low-density non-crystalline InGaZnO4 (mass density 5.24 g/cm³), O atom (bonded to 3 In and 2 Zn; to 3 In and 1 Zn without the defect; 3.98 Å from the defect) at an O vacancy (charge +2; the missing O was bonded to 2 In and 1 Zn; nearest metals In at 2.0 Å, In at 2.1 Å, Zn at 2.3 Å, Ga at 3.1 Å and Zn at 3.2 Å) | LAK on r2SCAN geometries (remark: such values missed their lab check; a learned potential made the glass; includes a lasting rearrangement of the glass) | quadrupole coupling C_Q of ¹⁷O -0.58 MHz